Computed values

We ran RPBE ΔSCF on r²SCAN+rVV10 geometries on a surface O atom (bonded to Ir, and to C of the adsorbate; 0.8 Å above the adsorbate-free surface's top heavy atom) beside intact adsorbed hexafluorobutadiene on 0.25 ML O(fcc)/Ir(111)-(2×2) (coverage = 0.98/nm2) (remark: its lab check passed, but had no case like this; at best metastable, as a reacted form is lower; a bond of the surface opens) and found that its O 1s BE (vs. EF, one-point calibration to experiment) is 530.61 eV.

We ran HSE06 ΔSCF on r²SCAN+rVV10 geometries on a surface O atom (bonded to Si, and to Al of the adsorbate; 0.3 Å below the adsorbate-free surface's top heavy atom) beside the adsorbed product of the step O-H* + AlCl3 → O-AlCl2* + HCl on amorphous SiO2 with 4.1 OH per nm² (coverage 0.69 per nm²) (remark: its lab check passed, but had no case like this; one small patch, and a learned potential made the glass; the surface is metastable, as it has a lower form; the product may have lower forms) and found that its O 1s BE (vs. E_vac of the adsorbate-free surface, one-point calibration to experiment) is 537.10 eV and its binding energy offset of the oxygen 1s photoemission peak from the substrate's own peak is -1.07 eV.

We ran HSE06 ΔSCF on r²SCAN+rVV10 geometries on an O atom (bonded to C, and to Si of the surface) of intact adsorbed CF3COOH on clean (100) surface of silicon with p(2×2) ordering of buckled dimers (coverage = 0.85/nm2) (remark: at best metastable, as a reacted form is lower) and found that its O 1s BE (vs. E_vac of the adsorbate-free surface, one-point calibration to experiment) is 536.52 eV.

We ran r²SCAN ΔSCF on r²SCAN+rVV10 geometries on an O atom (in ClMoO2; bonded to Mo, and to Cu of the surface) of reacted MoO2Cl2 (split into ClMoO2 (on Cu) and Cl (on Cu)) on adsorbate-free Cu(100) (coverage = 0.99/nm2) (remark: its lab check passed, but had no case like this; other products may be lower) and found that its O 1s BE (vs. EF, one-point calibration to experiment) is 530.23 eV.

We ran HSE06 ΔSCF on r²SCAN+rVV10 geometries on a surface O atom (bonded to Ga, and to Ti of the adsorbate; 0.3 Å above the adsorbate-free surface's top heavy atom) beside reacted Ti(NMe2)4 (split into C6H18N3Ti (on O and Zn) and C2H6N (on Ga)) on bare a-InGaZnO4 (coverage = 0.86/nm2) (remark: its lab check passed, but had no case like this; one small patch, and a learned potential made the glass; other products may be lower) and found that its O 1s BE (vs. E_vac of the adsorbate-free surface, one-point calibration to experiment) is 536.81 eV and its binding energy offset of the oxygen 1s photoemission peak from the substrate's own peak is 0.76 eV.

We ran r²SCAN ΔSCF on r²SCAN+rVV10 geometries on a surface O atom (bonded to In, and to Mo of the adsorbate; 1.1 Å above the adsorbate-free surface's top heavy atom) beside the adsorbed product of the step MoO2Cl2 → MoO2Cl* + Cl* on In2O3(111) (bixbyite, clean surface) (coverage = 0.56/nm2) (remark: its lab check passed, but had no case like this; the product may have lower forms) and found that its O 1s BE (vs. E_vac of the adsorbate-free surface, one-point calibration to experiment) is 536.49 eV, its binding energy offset of the oxygen 1s photoemission peak from the substrate's own peak is 1.55 eV, its O 1s XPS shift due to initial-state effects, measured from the substrate's own peak is 1.29 eV and its ΔBE_final(O 1s) vs. substrate peak is 0.26 eV.

We ran r²SCAN ΔSCF on r²SCAN+rVV10 geometries on a surface O atom (bonded to Al, and to Si of the adsorbate; accepting an H bond from O; 0.4 Å below the adsorbate-free surface's top heavy atom) beside reacted SiMe3Cl (split into C3H9Si (on O) and Cl (with no bond to the surface)) on amorphous Al2O3 with 7.2 OH per nm² (coverage 0.90 per nm²) (remark: its lab check passed, but had no case like this; one small patch, and a learned potential made the glass; the surface is metastable, as it has a lower form; other products may be lower) and found that its O 1s BE (vs. E_vac of the adsorbate-free surface, one-point calibration to experiment) is 536.05 eV, its binding energy offset of the oxygen 1s photoemission peak from the substrate's own peak is 0.02 eV, its O 1s XPS shift due to initial-state effects, measured from the substrate's own peak is -0.18 eV and its ΔBE_final(O 1s) vs. substrate peak is 0.20 eV.

We ran PBEsol ΔSCF on r²SCAN+rVV10 geometries on a surface O atom (bonded to 2 Zr, and to B of the adsorbate; level with the adsorbate-free surface's top heavy atom) beside reacted B2H6 (rearranged) on bare monoclinic ZrO2(-111) (coverage 0.75 per nm²) (remark: its lab check passed, but had no case like this; other products may be lower) and found that its O 1s BE (vs. E_vac of the adsorbate-free surface, one-point calibration to experiment) is 536.04 eV and its binding energy offset of the oxygen 1s photoemission peak from the substrate's own peak is 0.70 eV.

When a surface O atom (bonded to 2 Zn, and to Hf of the adsorbate; 0.6 Å above the adsorbate-free surface's top heavy atom) beside the adsorbed product of the step Hf(NEtMe)4 → Hf(NEtMe)3* + NEtMe* on clean wurtzite ZnO(10-10) (coverage = 0.75/nm2) is calculated with r²SCAN ΔSCF on r²SCAN+rVV10 geometries (remark: its lab check passed, but had no case like this; the product may have lower forms), the O 1s BE (vs. E_vac of the adsorbate-free surface, one-point calibration to experiment) is 535.46 eV, the binding energy offset of the oxygen 1s photoemission peak from the substrate's own peak is -0.01 eV, the O 1s XPS shift due to initial-state effects, measured from the substrate's own peak is 0.07 eV and the ΔBE_final(O 1s) vs. substrate peak is -0.08 eV.

We ran r²SCAN ΔSCF on r²SCAN+rVV10 geometries on a surface O atom (bonded to 2 Hf, and to Ti of the adsorbate; 0.6 Å below the adsorbate-free surface's top heavy atom) beside intact adsorbed TiCl4 on hydroxyl-covered monoclinic HfO2(-111) with OH densities of 2.3 nm⁻² (terminal) and 2.3 nm⁻² (bridging) (coverage = 0.76/nm2) (remark: its lab check passed, but had no case like this; a bond of the surface opens) and found that its O 1s BE (vs. E_vac of the adsorbate-free surface, one-point calibration to experiment) is 536.09 eV, its binding energy offset of the oxygen 1s photoemission peak from the substrate's own peak is 0.89 eV, its O 1s XPS shift due to initial-state effects, measured from the substrate's own peak is 1.00 eV and its ΔBE_final(O 1s) vs. substrate peak is -0.11 eV.

We ran LAK ΔSCF on r²SCAN geometries on an O atom (bonded to 2 Hf at 2.00 to 2.03 Å and 1 Ru at 2.32 Å; 2.4 Å into the amorphous HfO2 from the electrode's outer plane) in a stack of amorphous HfO2 between Ru(0001) electrodes (remark: atoms' shifts narrowly missed their lab check; one small model of the interface; the stack has a lower, rebuilt form; the oxide's binding energies are probably too high) and found that its O 1s BE (vs. EF, calibrated to one measured line) is 530.10 eV.

We ran PBEsol ΔSCF on HSE06+D3(BJ) geometries on the mean line of the regular O atoms inside the amorphous HfO2 in a stack of amorphous HfO2 film on a monolayer of MoS2 (remark: one small model of the interface) and found that its core-level O 1s binding energy (from the valence band maximum of monolayer MoS2, calibrated to one measured line) is 529.02 eV.

We ran RPBE ΔSCF on r²SCAN+rVV10 geometries on an O atom (in CH3O; bonded to C, and to 3 Mo of the surface) of reacted SiMe3(OMe) (split into C3H9Si (on O) and CH3O (on Mo)) on Mo(110), with half a layer of O in threefold hollows (2×1) (coverage 0.89 per nm²) (remark: its lab check passed, but had no case like this; other products may be lower) and found that its O 1s BE (vs. EF, one-point calibration to experiment) is 532.11 eV.

When an O atom (bonded to N, and to Si of the surface) of intact adsorbed N2O on bare CoSi2(111), ending in a Si-Co-Si trilayer (coverage 0.91 per nm²) is calculated with r²SCAN ΔSCF on r²SCAN+rVV10 geometries (remark: its lab check passed, but had no case like this; at best metastable, as a reacted form is lower), the O 1s BE (vs. EF, one-point calibration to experiment) is 531.36 eV.

We ran r²SCAN ΔSCF on an O atom (bonded to 2 Ti at 1.99 to 2.14 Å and 2 Zr at 2.17 to 2.23 Å; 1.8 Å into the monoclinic ZrO2(010) from the electrode's outer plane) in a stack of monoclinic ZrO2(010) sandwiched between TiN(001) electrodes with an excess of 5.5 O atoms/nm² (remark: atoms' shifts narrowly missed their lab check; one small model of the interface; the oxide's binding energies are probably too high) and found that its O 1s BE (vs. EF, calibrated to one measured line) is 530.21 eV.

We ran RPBE ΔSCF on r²SCAN+rVV10 geometries on an O atom (bonded to H and C; donating an H bond to O) of intact adsorbed HCOOH on (0001) face of ruthenium with 25% of its hcp hollows filled by oxygen in a 2×2 superstructure (coverage = 0.99/nm2) and found that its O 1s BE (vs. EF, one-point calibration to experiment) is 533.20 eV.

We ran r²SCAN ΔSCF on r²SCAN+rVV10 geometries on an O atom (bonded to C, and to Ru of the surface; one of 2 alike) of intact adsorbed CoCp(CO)2 on RuAl(110) (clean surface) (coverage = 1.00/nm2) (remark: its lab check passed, but had no case like this) and found that its O 1s BE (vs. EF, one-point calibration to experiment) is 530.83 eV.

We ran r²SCAN ΔSCF on the mean line of the regular O atoms 3 to 5.5 Å from the metal in the monoclinic HfO2(010) in a stack of monoclinic HfO2(010) between W(110) electrodes (remark: one small model of the interface; the oxide's binding energies are probably too high) and found that its O 1s BE (vs. EF, calibrated to one measured line) is 530.94 eV.

We ran RPBE ΔSCF on r²SCAN+rVV10 geometries on an O atom (in C5O5W; bonded to C, and to W of the surface) of reacted W(CO)6 (split into C5O5W (on W) and CO (on W)) on adsorbate-free W(110) (coverage = 0.88/nm2) (remark: its lab check passed, but had no case like this; other products may be lower) and found that its O 1s BE (vs. EF, one-point calibration to experiment) is 530.88 eV.

When a surface O atom (bonded to 4 Cu; 1.1 Å below the surface's top heavy atom; one of 4 alike) of Cu2O(111) (clean surface) is calculated with HSE06 ΔSCF on r²SCAN+rVV10 geometries (remark: its lab check passed, but had no case like this; another termination may be more stable; the surface is metastable, as it has a lower form), the O 1s core ionization energy (vacuum-level reference, calibrated using one measured peak) is 536.12 eV and the binding energy offset of the oxygen 1s photoemission peak from the substrate's own peak is 0.45 eV.